Calculated properties

Calculations on a Zn atom (neighbours O at 1.87, 1.94 and 1.95 Å; nearest metal Zn at 2.98 Å; 2.09 Å from the defect) at an O vacancy (charge +1; the missing O was bonded to 1 Ga and 3 Zn; nearest metals Ga at 2.0 Å, Zn at 2.1 Å, Zn at 2.3 Å, Zn at 2.4 Å and Zn at 3.5 Å) in non-crystalline Ga-Zn oxide of metal composition Ga:Zn = 1:2 with HSE06 on r2SCAN geometries (remark: not checked against measurements; a learned potential made the glass; the isotropic part lacks core polarization; this form is never the stable one in HSE06) yield an a_iso(⁶⁷Zn) of 42.3 MHz, a smallest-magnitude principal value of the ⁶⁷Zn hyperfine tensor of 37.3 MHz, an intermediate-magnitude principal value of the ⁶⁷Zn hyperfine tensor of 40.1 MHz and a ⁶⁷Zn hyperfine principal value (largest in magnitude) of 49.5 MHz.

Calculations on the band of the less bonded N-H stretch of hydrogen-bonded NH2 bonded to Al (one mode per cell) at the reacting site after the step N-H* + SiMe3(NMe2) → N-SiMe3* + HNMe2 on AlN(10-10), with one NH2 on each top Al and one H on each top N (0.9 nm² cell) with PBEsol (remark: the product may have lower forms) yield a ν̃_harm of 3466 1/cm.

Calculations on the aqueous cleavage of the Mo-O bond of MoO2(OH)-OMoO2OH (a cluster model of MoO3) by OH⁻ (3 further explicit waters, etchant at 1 mol/L, hydrolysis) with DLPNO-CCSD(T)/CBS//B3LYP-D4 plus ωB97M-V/SMD solvation (remark: this method missed its lab check; includes the metal's uptake of water; the metal may hold too few waters; forms with a further bridge, which can be much lower, were left out) yield a free energy of the pre-reaction complex with respect to the isolated reactants at 25 °C of -88.9 kJ/mol, a transition-state Gibbs energy with respect to the separated reactants (Mo–O scission, 25 °C) of -51.1 kJ/mol and a G(product complex) − G(separated reactants) at 25 °C of -55.9 kJ/mol.

With B2GP-PLYP-D3(BJ)//ωB97X-D3(BJ), we obtain for the gas-phase dissociative electron attachment e⁻ + TiCl4(OMe2) → TiCl3(OMe2)⁻ + Cl (remark: not checked against measurements) a 0 K thermochemical limit for the reaction of 1.86 eV.

Calculations on the reaction OH* → H* + O* on Mo/Si-terminated tetragonal MoSi2(110) with harmonic transition-state theory on rev-vdW-DF2 (remark: this method missed its lab check on barriers) yield a decadic logarithm of the forward rate coefficient in s⁻¹ at 200 °C of 6.8, a decadic logarithm of the forward rate coefficient in s⁻¹ at 300 °C of 7.9, a decadic logarithm of the forward rate coefficient in s⁻¹ at 400 °C of 8.7 and a log10 of the reverse reaction rate per site in s⁻¹ at unit coverages and 300 °C of 2.8.

Calculations on a layer of adsorbed CH₃O on silicon-terminated CoSi₂ (111) (slab cell with a surface area of 1.12 nm²) with RPBE//rev-vdW-DF2 (remark: not checked against measurements) yield an E_f/adsorbate (mean) at 0.9 per nm², gas references CH₄, H₂O and H₂ of 0.92 eV.

Calculations on MoCl5 adsorbed on a full inhibitor layer of pivalic acid (bound by tBuCOOH + NH2* → C5H9O2* + NH3; 3.4 per nm²), less one molecule per cell, on amorphous Si₃N₄ surface with 4.3 NH₂ nm⁻² and 4.3 NH nm⁻² (in-plane cell area 1.16 nm²) with rev-vdW-DF2//r2SCAN+rVV10 (remark: not checked against measurements; one patch of a glass that a learned potential made; the slab has a lower form) yield an adsorption energy of the intact molecule, negative when bound of -0.97 eV.

With rev-vdW-DF2//r2SCAN+rVV10, we obtain for the etch step (*O)2SiF2 + H2O(g) + H2O(g) → (*O)SiF2(OH) + *OH + H2O(g) (H2O breaking the Si-O back bond, with a second H2O as the proton's relay; once the site has reacted with 1 HF) on amorphous SiO₂ with a surface OH density of 4.1 nm⁻² (Si site, starting coordination 2 F (1.57, 1.58 Å) + 2 O (1.60, 1.61 Å), rupture of the 1.61 Å bond, lateral cell area 1.45 nm²) (remark: not checked against measurements; one patch of a glass that a learned potential made; one site of one small amorphous model; the surface is metastable, as it has a lower form) a pre-reaction coadsorption energy of the two molecules (negative values indicate binding) of -1.39 eV and an overall reaction energy (isolated reactants to isolated products) of -0.53 eV.

Calculations on a surface Ga atom (bonded to 4 O, and to F of the adsorbate; 0.9 Å below the adsorbate-free surface's top heavy atom) beside reacted XeF2 (split into Xe (on Zn) and 2 × F (on Ga)) on bare a-InGaZnO₄ surface (coverage 0.86 × 10¹⁴ cm⁻²) with r2SCAN+rVV10 (remark: one small patch, and a learned potential made the glass; other products may be lower) yield a min. Ga-O bond distance of 1.87 Å, a distance from Ga to its farthest bonded O neighbor of 2.14 Å and a bond length between surface Ga and adsorbate F of 1.74 Å.

Calculations on O at the Σ5 (001) twist grain boundary in fcc Rh (one solute atom per 0.72 nm²) with RPBE (remark: only its sign in r2SCAN was checked against measurements) yield a Rice-Wang strengthening energy per solute atom (positive = strengthening, negative = embrittling), solute in its most stable site on either fracture surface of -2.12 eV.

With RPBE on rescaled r2SCAN geometries, we obtain for cleavage through a sheet of Ta on Cu sites in the (111) plane of Cu (space group Fm-3m) (4.52 Ta per nm² or 1 per 4 primitive cells of the plane, neutral cell, cut between atomic planes 2.06 Å apart) (remark: the same calculation in r2SCAN missed its lab check) a change in relaxed work of separation per Ta atom (bulk-to-surface segregation energy, negative if embrittling) of 0.33 eV and a change in relaxed work of separation ΔW_sep/W_sep,0 relative to the pure crystal of 10.3 %.

With B2GP-PLYP-D3(BJ)//ωB97X-D3(BJ), we obtain for gaseous As(NMe2) (name: (dimethylamido)arsenic) (remark: the singlet is spin-contaminated, so the true gap may differ much; a ground state's spin is unsure) a singlet–triplet electronic energy gap (ES − ET) of 0.05 eV.